1. MgPd3P [No. 11], (0 1 0) surface, 7.8 Å film: optB86b-vdW density of states N(E) averaged over approximately E_F ± 0.2 eV 0.534 states/eV per atom
2. HfRuPtSi2 [No. 119], Cu_Pt defect, 1 in 5: HSE06 ΔE_sub 1.95 eV
3. Ag3AsSe4 [No. 215], S_Se defect, 1 in 16: r2SCAN density of states N(E) averaged over approximately E_F ± 0.4 eV 0.378 states/eV per atom
4. Cs2TlCl5 [No. 107]: GW (G0W0 from r2SCAN) calculated band-gap energy 4.97 eV
5. Ba2MgAg3Sn4 [No. 21], As_Sn defect (site 1 of 3), 1 in 12: PBEsol ΔE_sub 0.10 eV
6. Sc2HfIn3 [No. 123], (1 1 0) surface, 4.5 Å film: PBEsol γ_surf 1.23 J m⁻²
7. MgCd2Hg2Se5 [I-4m2], (100) surface, 8.6 Å film: r2SCAN mean NN distance 2.583 Å, slab thickness d between the centres of the outermost atoms 7.079 Å, smallest interatomic separation 2.512 Å
8. Pd2AsTe [No. 14], (1 0 0) surface, 8.1 Å film: r2SCAN electron work function 4.77 eV
9. VAlO3 [No. 11]: r2SCAN+D3(BJ) (remark: not the ground state; doubtful) electron band mass 2.53 m₀
10. Mo5Cr4 [No. 139], V_Mo^{0} defect (8-fold site), 27-atom cell, Cr-rich: OFR2 (remark: doubtful: it includes the strain energy of another functional's geometry) energy of formation 2.81 eV
11. Y3Pd2Zn [No. 164], V_Y^{0} defect (next to 7 Pd, 6 Y and 1 Zn), 36-atom cell: HSE06 density of states N(E) averaged over approximately E_F ± 0.4 eV 0.560 states/eV per atom
12. scandium monotelluride [No. 194], (11-20) surface, 4.1 Å film: r2SCAN mean NN distance 2.858 Å, slab thickness d between the centres of the outermost atoms 2.840 Å, smallest interatomic separation 2.858 Å
13. NaGeP [No. 160], Ca_Na defect, 1 in 16: r2SCAN (remark: doubtful) c 16.92 Å
14. Pu2Pd2In [P4/mbm], (100) surface, 11.1 Å film: PET-OMat-S (machine-learned potential) (remark: not the ground state) γ_surf 1.05 J m⁻²
15. BiTe2Br4 [P-1], Se substituting for Te (site 2 of 2), 1 in 8: r2SCAN+rVV10 calculated largest gap near E_F 1.028 eV, calculated energy gap between occupied and unoccupied states 1.028 eV
16. CdHg2ZnTe4 [P-42m], neutral Hg-on-Cd antisite, 32-atom cell: r2SCAN calculated largest gap near E_F 0.289 eV, calculated energy gap between occupied and unoccupied states 0.289 eV